## CdAlSbSe (space group R3m)
DFT (LDA) results
electron effective mass m*: 0.07 m0

## KTlCu4Nb2S8 (space group Pm)
DFT (LDA) results
electron effective mass m*: 0.82 m0

## Ca3TaN3 (space group Cmcm)
DFT-r2SCAN results
electron effective mass m*: 0.41 m0

## BiGaSb2S6 (space group R3m)
HSE06+D3(BJ) results
electron effective mass m*: 0.28 m0

## MgIn4As4Se (space group R3m)
DFT-r2SCAN results
remark: doubtful: the gap is so narrow that the bands may be inverted
electron effective mass m*: 0.03 m0

## ordered LiBr0.25Cl0.75 (space group Amm2)
DFT-PBEsol results
electron effective mass m*: 0.49 m0

## SrGaPO (space group P3m1)
DFT-r2SCAN results
electron effective mass m*: 0.30 m0

## MgY2ZrN4 (space group I-42m)
r2SCAN+D3(BJ)-ATM results
electron effective mass m*: 0.87 m0

## ZrAuAl (space group F-43m)
DFT-r2SCAN results
electron effective mass m*: 0.40 m0

## GeBi2STe3 (space group R3m)
rev-vdW-DF2 results
electron effective mass m*: 0.20 m0

## MgScIrSi (space group F-43m)
TASK results
electron effective mass m*: 0.37 m0

## Mg2ZrO4 (space group C2/m)
PBEsol+U results
electron effective mass m*: 0.77 m0